Computed values

According to LDA, a neutral yttrium-site vacancy (V_Y) (site 3 of 3) in yttrium scandium indium phosphide (Y₃Sc₂InP₆) (P3m1) (pure-element reservoirs, 48-atom supercell) (remark: doubtful: it includes the strain energy of another functional's geometry) has a defect formation energy of 6.31 eV.
According to LDA, neutral antisite gallium on the copper sublattice (Ga_Cu) in stannite-type CuZn₂GaS₄ (32 atoms per supercell) has a computed widest gap near the Fermi level of 0.627 eV and a computed gap between filled and empty levels of 0.627 eV.
According to PBEsol, TiSiC2 (P3m1) has a lattice constant a of 3.176 Å and a lattice constant c of 15.90 Å.
According to PBE, the ordered Si₀.₅Ge₀.₅(100) surface (Pnma) (film thickness: 13.1 Å, termination: H) has an ionization energy of 4.37 eV.
At the PBE level, Bi substituting for Sn (site 2 of 2) in HfSn2GeO8 (Imm2) (16.7% Bi) shows a lattice constant a of 6.772 Å, a lattice constant b of 6.760 Å, a lattice constant c of 6.387 Å, a mean distance from the doped site to its 6 nearest neighbours of 2.216 Å and a change in volume per atom of 2.053 %.
According to PBEsol, neutral antisite nickel on the copper sublattice (Ni_Cu) in PtNiCuAl₃ intermetallic (P4mm) (24 atoms per supercell) has a density of states within about 0.4 eV of the Fermi level of 0.305 states/eV per atom.
According to LDA, cobalt nickel silicide (CoNi₂Si₆) (Immm) has a density of states within about 0.2 eV of the Fermi level of 0.141 states/eV per atom.
At the r2SCAN+rVV10 level, an atomically thin sheet of B1 N1 (P6̄m2) (number of layers: 5) shows a mean electron mass of 0.51 m_e.